First-principles data

LDA gives a (001)-oriented surface of Au2Al intermetallic in #62 (t_film = 17.7 Å) an E_vac − EF of 5.21 eV.
r²SCAN+rVV10 gives the rubidium lithium yttrium chloride RbLi2YCl6 in #148 a computed direct band gap of 5.916 eV.